Simulation summary

non-crystalline HfO₂ with 6.7 surface OH groups per square nanometer, reaction Hf(NEtMe)4 → HfC12H32N4(H)* (in which the surface's O-H bond parts, with what it took from the surface in brackets; Hf(NEtMe)4 = tetrakis(ethylmethylamido)hafnium) at a full inhibitor layer of ethanol (bound by EtOH + OH* → C2H5O* + H2O; 5.9 per nm²), less one molecule per cell,, A = 1.19 nm², P = 10 Pa
functional: transition-state theory on ωB97M-V//r2SCAN+rVV10
remark: not checked against measurements; an unconfirmed saddle; crowded by its periodic images; one patch of a glass that a learned potential made; with estimated vibrations
Arrhenius activation energy referenced to the adsorbed state at 250 °C: 0.75 eV
decadic logarithm of the rate coefficient in s⁻¹ for reaction out of the adsorbed state at 250 °C: 4.7
log10 of the forward turnover frequency in s⁻¹ at 250 °C, neglecting the reverse reaction: -1.8

amorphous Si₃N₄ film surface with NH₂ and NH site densities of 4.3 and 4.3 nm⁻², respectively, reaction N-H* + MoCp2H2 → N-MoH(C5H5)2* + H2 (MoCp2H2 = bis(cyclopentadienyl)dihydridomolybdenum) at a full inhibitor layer of acetic acid (bound by AcOH + NH2* → C2H3O2* + NH3; 4.3 per nm²), A = 1.16 nm², P = 10 Pa
functional: transition-state theory on optB88-vdW//r2SCAN+rVV10
remark: not checked against measurements; a spectator ligand has slipped on or left its metal; an unconfirmed saddle; its edge-sharing tetrahedra may be unusually reactive; one patch of a glass that a learned potential made; the separated products may be too high; the slab has a lower form; with estimated vibrations
log10(r_net / s⁻¹) per site at 150 °C, competing reactions neglected: -26.2
log10(r_net / s⁻¹) per site at 250 °C, competing reactions neglected: -21.5
log10(r_net / s⁻¹) per site at 350 °C, competing reactions neglected: -18.3